First-principles data

a WInO4(0 1 0) slab [Cmmm] (14.1 Å film) was studied in HSEsol, where its theoretical energy gap equals 0.00 eV.
MnFePdNi [P3m1] was studied in DFT (r2SCAN), where its theoretical energy gap equals 0.00 eV.
a Mg2CdHgSe4(11-20) slab [P3m1] (10.7 Å film) was studied in N12, where its theoretical energy gap equals 1.41 eV.
Hf3P [Cmcm] was studied in DFT (r2SCAN), where its theoretical energy gap equals 0.00 eV.